DFT results

Formula; Symmetry; Case; Theory; Electron affinity (EA) [eV]
monoclinic NaMoSbO5; P21/c; (100) facet, outermost layer Sb, subsurface O, from the bulk band edges; hybrid DFT (HSE06); 1.83